DFT results

According to PBEsol, IrLaK3O6 (space group #167) has a largest site-resolved magnetic moment of 0.99 μ_B, a magnetization of 0.00 T and a lowest energy among non-FM spin configurations, referenced to FM of -40 meV per magnetic atom. At the r2SCAN+rVV10 level, Sc2Mg2SbN5 (space group #2) shows a formation energy per atom of -1.22 eV/atom. According to r²SCAN, a He interstitial in MoHfO5 (space group #15) has a net spin moment change of the simulation cell after inserting one helium atom of 0.00 μ_B. At the r²SCAN level, NaTa12Nb4W5Te2 (space group P4/mmm) shows a volume of 18.3 Å³ per atom. At the r²SCAN level, Ti4N5 (space group #69) shows a density of 4.63 g/cm^3, a decomposition energy (negative if stable) of 45 meV/atom, a cohesive energy (E_coh) of 6.47 eV/atom and a density of states at the Fermi level of 0.24 per eV per atom. At the band alignment in G0W0 (on r2SCAN's bands) level, Na8SiS6O24 (0001) (space group #147) shows an ionisation energy of the most stable surface (G₀W₀) of 9.40 eV and a G0W0 electron affinity of -0.08 eV. According to r²SCAN, YMn26Co27 (space group Pm-3m) has a volume of 11.7 Å³ per atom. At the a learned potential, on slabs that it relaxed and DFT didn't level, TiFe2La2Ca2KSbO12 (space group #2) shows an average surface energy of the equilibrium crystal shape from slabs relaxed with a machine-learned potential rather than DFT of 0.44 J/m², an area fraction of the dominant facet family in the Wulff shape (MLIP-relaxed slabs, no DFT relaxation) of 76 %, a Wulff shape flatness (MLIP-relaxed slabs, no DFT relaxation) of 5.43, an equilibrium morphology elongation (slabs optimised with an ML potential, not with DFT) of 1.09 and a sphericity Ψ of the Wulff construction from slabs optimized with a machine-learned interatomic potential and not with DFT of 0.57. At the r²SCAN level, Ni4Y3 (041) (space group #63) shows a surface energy γ of 1.36 J/m². According to a learned potential, on slabs that it relaxed and DFT didn't, In2HgGeP4 (space group #111) has an average surface energy of the equilibrium crystal shape from slabs relaxed with a machine-learned potential rather than DFT of 0.83 J/m², an area fraction of the dominant facet family in the Wulff shape (MLIP-relaxed slabs, no DFT relaxation) of 25 %, a Wulff shape flatness (MLIP-relaxed slabs, no DFT relaxation) of 1, an equilibrium morphology elongation (slabs optimised with an ML potential, not with DFT) of 1.13 and a sphericity Ψ of the Wulff construction from slabs optimized with a machine-learned interatomic potential and not with DFT of 0.96. At the DD-RSH-CAM, as a correction to r2SCAN+rVV10 level, KBa3CN5F4 (001) (space group #67) shows an E_vac − E_VBM (DD-RSH-CAM) of 3.82 eV and an EA (DD-RSH-CAM) of -2.55 eV. According to r2SCAN0, NbZrScSi3O12 (space group #109) has a theoretical bandgap of 5.37 eV.